Calculated properties

According to r2SCAN, a hydrogen interstitial defect adjacent to a silicon-on-hafnium substitution (H<sub>i</sub>–Si<sub>Hf</sub>) in monoclinic hafnium dioxide (spin-polarized, total moment 1 μB at charge state 0 and 0 μB at charge state -1) (remark: one charge is never the lowest (negative U); one vibration describes it poorly; from an extrapolated curve; such values missed their lab check) has a Huang Rhys factor (charge 0, from the geometry of charge -1) of 17.

According to r2SCAN on r2SCAN+rVV10 geometries, the adsorbed product of the step O-Co(C5H5)* + H2S → O-Co(SH)* + CpH (earlier: CoCp2 binds at O-H and loses Cp as CpH) on OH-terminated α-cristobalite SiO<sub>2</sub>(101) bearing 4.9 single Si–OH groups per square nanometer (at a coverage of 0.61/nm²) (remark: the product may have lower forms) has a shift of the vacuum level by the adsorbate (relative to the adsorbate-free surface) of 0.03 eV.